Formula; Space group; Functional; Step in the vacuum level across a free layer [eV]
Tl2Se; #194; r2SCAN+rVV10; 0.00